According to MS0, C5H12N2S [P21/c, No. 14] (remark: doubtful) has a CBM effective mass of 3.32 mₑ.
At the DFT (r2SCAN) level, PbCdSe2 [Pmc21] shows a CBM effective mass of 0.47 mₑ.
According to DFT (LDA), RuO4 (ruthenium oxide) [C2/c, No. 15] (+2% biaxial (001) strain at constant perpendicular cell length) has a CBM effective mass of 2.26 mₑ.
According to DFT-PBEsol, InAlP2 [P-4m2] has a CBM effective mass of 0.34 mₑ.
According to rev-vdW-DF2, C2HgN2Se2 [C2/m, No. 12] (lattice fixed to that of C2HgN2S2) has a CBM effective mass of 0.75 mₑ.
At the hybrid DFT (HSE06) level, RbLi2AsCl6 [R-3] shows a CBM effective mass of 1.08 mₑ.
At the DFT (r2SCAN) level, NiOs2PdSn4Ta4 [I-4, No. 82] (+3% equibiaxial strain in (001)) (remark: doubtful) shows a CBM effective mass of 0.82 mₑ.
At the HSE06+D3 level, C2H9N4O4As [Cc, No. 9] (lattice fixed to that of C2H9N4O4P) (remark: doubtful) shows a CBM effective mass of 2.39 mₑ.
At the r2SCAN+D3(BJ) level, ordered SnS1.5Se0.5 [C2/m, No. 12] (+1% equibiaxial strain in (001)) shows a CBM effective mass of 0.40 mₑ.
According to hybrid DFT (HSE06), NaCaAs (sodium calcium arsenide) [F-43m, No. 216] has a CBM effective mass of 0.19 mₑ.
According to DFT (r2SCAN), rhombohedral perovskite AlBiO3 (uniaxial ε_[11-20] = +2.4%, ε⊥ = 0) has a CBM effective mass of 0.38 mₑ.
According to hybrid DFT (HSE06), Rb2PbS2 [Ibam] has a CBM effective mass of 1.01 mₑ.
According to mBJ, Sr2LaNbO6 [C2/m] (remark: doubtful) has a CBM effective mass of 1.44 mₑ.
At the r2SCAN+SOC level, CsTaO3 (cesium tantalum oxide) [Pm-3m, No. 221] shows a CBM effective mass of 0.42 mₑ.
According to HSE12, RbScTe2 (rubidium scandium telluride) [R-3m, No. 166] has a CBM effective mass of 0.55 mₑ.
According to r2SCAN+D3(BJ), C11H24Cl6Ga2Te2 [P-1, No. 2] (remark: doubtful: the cell isn't fully relaxed) has a CBM effective mass of 2.24 mₑ.
According to DFT (LDA), C8H7BrO2 [P-1, No. 2] (remark: doubtful) has a CBM effective mass of 5.82 mₑ.
At the DFT-PBEsol level, zircon-type O4VYb shows a CBM effective mass of 1.11 mₑ.
According to DFT-PBEsol, ScBiO3 [Cc] (+1.5% uniaxial strain along [001]) has a CBM effective mass of 0.52 mₑ.
At the rVV10 level, C6F4I2 [P21/c, No. 14] (-1% equibiaxial strain in (001)) shows a CBM effective mass of 0.63 mₑ.
At the rev-vdW-DF2 level, Sr10N4SeS3 [P1] (-3% biaxial strain in the (010) plane, other dimensions held) shows a CBM effective mass of 0.29 mₑ.
At the hybrid DFT (HSE06) level, LiNbO2 (lithium niobium oxide) [P63/mmc, No. 194] ([11-20] axis strained uniaxially by -3.6%) shows a CBM effective mass of 1.26 mₑ.
At the TASK level, C4H8N10O8 [P-1, No. 2] (at 4.5 GPa) (remark: doubtful) shows a CBM effective mass of 4.27 mₑ.
According to optB88-vdW, Mg2V2O7 (magnesium vanadium oxide) [C2/m, No. 12] (remark: doubtful) has a CBM effective mass of 2.32 mₑ.
At the DFT (r2SCAN) level, Ba2ClN [R-3m, No. 166] shows a CBM effective mass of 0.57 mₑ.
According to DFT (r2SCAN), BrF6Na [R-3m, No. 166] (remark: doubtful) has a CBM effective mass of 2.62 mₑ.
According to v2-sregTM, Lu2S2Te [Immm, No. 71] (remark: doubtful) has a CBM effective mass of 0.35 mₑ.
At the rSCAN level, HgB2GeO6 [R-3] shows a CBM effective mass of 0.48 mₑ.
At the mTASK level, NaLi2Rh3S6 [R-3] (+1.6% uniaxial strain along [0001], other dimensions held) shows a CBM effective mass of 0.67 mₑ.
According to HSEsol, vacancy-ordered double perovskite Br6Rb2Se has a CBM effective mass of 0.35 mₑ.
According to WC, Na2Nb2Se3Te [P3m1, No. 156] has a CBM effective mass of 0.52 mₑ.
At the DFT-PBEsol level, YCl3 (yttrium chloride) [Pmmn, No. 59] shows a CBM effective mass of 0.96 mₑ.